DFT results

1. (101) face of alpha-cristobalite SiO2 carrying 4.9 hydroxyls per square nanometre as single silanols, I atom (in H2HfI2N; bonded to Hf; one of 2 alike) of the adsorbed product of the step O-HfI3* + NH3 → O-HfI2(NH2)* + HI (earlier: HfI4 binds at O-H and loses I as HI), surface concentration Γ = 0.61 nm⁻²: r2SCAN+rVV10 (remark: the product may have lower forms) r(I-Hf) 2.72 Å, height relative to the topmost heavy atom of the surface before adsorption 3.0 Å